Simulation summary

According to DFT (PBEsol), Sr2TiGeO6 [Fm-3m] (keeping the Sr2ZrGeO6 lattice) has a lowest optical-branch frequency at the BZ center (negative for an imaginary mode) of 54.33 1/cm and a mean electronic dielectric constant ε_∞ of 5.383. According to DFT (PBEsol), Cs2SrV4O12 [P4/mmm] has a lowest optical-branch frequency at the BZ center (negative for an imaginary mode) of 28.08 1/cm, a mean electronic dielectric constant ε_∞ of 3.330, a polarization-averaged long-wavelength refractive index of 1.825 and an optical birefringence (extraordinary minus ordinary) of -0.041. According to MACE-MPA-0 (machine-learned potential), In2Ga3Sb5 [R3m] has a lowest optical-branch frequency at the BZ center (negative for an imaginary mode) of 28.58 1/cm. At the PBE+D3 level, wurtzite BeO [P63mc] shows a lowest optical-branch frequency at the BZ center (negative for an imaginary mode) of 327.8 1/cm.